Sb1 Te3 [P4/mmm] by PET-MAD-S 1.6 (machine-learned potential) => softest optical mode frequency at q = 0 (negative if unstable) -40.76 cm-1
La1 Na1 O1 Te1 [P4/nmm] by r2SCAN+D3(BJ)-ATM => V/N 23.7 Å3/atom
ordered In0.75Al0.25P0.75As0.25 [Amm2], -2.4% isotropic strain within the (010) plane by r²SCAN => softest optical mode frequency at q = 0 (negative if unstable) 50.78 cm-1, mean clamped-ion dielectric constant 9.174, isotropically averaged refractive index n(λ → ∞) 3.029
Ag2 Cd1 S2 Se2 Si1 [Fmm2] by PBEsol (remark: doubtful) => mean clamped-ion dielectric constant 8.018, isotropic average of the lattice thermal conductivity tensor at 300 K 0.690 W m⁻¹ K⁻¹, Tr(κ_L)/3 at 300 K with zero isotopic mass variance 0.696 W m⁻¹ K⁻¹, isotropically averaged refractive index n(λ → ∞) 2.832